DFT results

| Formula | Space group | Case | Theory | Calculated smallest direct gap [eV] |
|---|---|---|---|---|
| B4 N3 P1 | Cm, No. 8 | [010], [100] shear strain component = +1.2% | GFN1-xTB (tight binding) | 3.446 |